Calculated properties

When tetragonal Ti₂V₂TaSi₁₀ (I4/mmm) is calculated with optPBE-vdW, the density of states within about 0.4 eV of the Fermi energy is 0.526 states/eV per atom.